Calculated properties

Zn2As2O7 (zinc pyroarsenate) (space group C2/m) (+2.4% (010) biaxial strain) was studied in MACE-MPA-0 (machine-learned potential), where its energy relative to the unstrained cell equals 6.667 meV/atom and its mean in-plane stress, positive in tension equals 3.528 GPa.